With Tersoff (force field), we obtain for rhombohedral ordered Si0.5Ge0.5 in R-3m (uniaxial strain ∥ [11-20]: +2%, transverse dimensions constant) a frequency of the lowest Γ-point optical mode (negative values denote imaginary frequencies) of 123.0 cm^-1.
With SevenNet-0 (machine-learned potential), we obtain for cubic strontium disilicide (SrSi2) in P4_132 a frequency of the lowest Γ-point optical mode (negative values denote imaginary frequencies) of 36.01 cm^-1.
With PET-OMat-S+D3(BJ) (machine-learned potential), we obtain for trigonal HfSSe in P-3m1 (at p = 8 GPa) a frequency of the lowest Γ-point optical mode (negative values denote imaginary frequencies) of 44.33 cm^-1.
Calculations on hexagonal AlCo6Ta in P-6m2 with MACE-MPA-0 (machine-learned potential) yield a frequency of the lowest Γ-point optical mode (negative values denote imaginary frequencies) of 76.30 cm^-1.
Calculations on trigonal Ga3InSSe3 in P3m1 (uniaxially strained by +3% along [1-100]) with PBE+D3(BJ) yield a frequency of the lowest Γ-point optical mode (negative values denote imaginary frequencies) of 19.77 cm^-1.
With DFT-PBE, we obtain for Ti6NbN7 in R-3m a frequency of the lowest Γ-point optical mode (negative values denote imaginary frequencies) of 100.2 cm^-1.
Calculations on orthorhombic BaO6PbZr2 in Pmm2 with SevenNet-l3i5 (machine-learned potential) yield a frequency of the lowest Γ-point optical mode (negative values denote imaginary frequencies) of 47.95 cm^-1.
With RPBE, we obtain for trigonal HgMg2Se3 in P-3m1 (in the unit cell of PbMg2Se3) a frequency of the lowest Γ-point optical mode (negative values denote imaginary frequencies) of -58.07 cm^-1.
Calculations on a nanosheet of tin disulfide (SnS2) with DFT-PBEsol yield a frequency of the lowest Γ-point optical mode (negative values denote imaginary frequencies) of 194.8 cm^-1.
Calculations on RuIr2Si6 in I4/mmm with PET-OMat-S (machine-learned potential) yield a frequency of the lowest Γ-point optical mode (negative values denote imaginary frequencies) of 88.93 cm^-1.
Calculations on orthorhombic MoO8Ta2 in Cmmm with PET-OMAD-S (machine-learned potential) yield a frequency of the lowest Γ-point optical mode (negative values denote imaginary frequencies) of -354.1 cm^-1.
With SevenNet-0 (machine-learned potential), we obtain for orthorhombic strontium chloride (SrCl2) in Pnnm (remark: doubtful) a frequency of the lowest Γ-point optical mode (negative values denote imaginary frequencies) of 45.18 cm^-1.
With DFT-PBE, we obtain for tetragonal Ca2O6SnTi in P4/mmm a frequency of the lowest Γ-point optical mode (negative values denote imaginary frequencies) of -166.8 cm^-1.
Calculations on tetragonal As2In4NP in P-42m with PET-OMat-S (machine-learned potential) yield a frequency of the lowest Γ-point optical mode (negative values denote imaginary frequencies) of 57.95 cm^-1.
With GFN1-xTB (tight binding), we obtain for hexagonal C7GeSi4 in P-6 (remark: doubtful: it relaxed to a cell whose proportions differ from the given one's by over 8%) a frequency of the lowest Γ-point optical mode (negative values denote imaginary frequencies) of -113.8 cm^-1.
With PET-OMAD-S (machine-learned potential), we obtain for tetragonal In2SnTe4 in I-4m2 a frequency of the lowest Γ-point optical mode (negative values denote imaginary frequencies) of -41.68 cm^-1.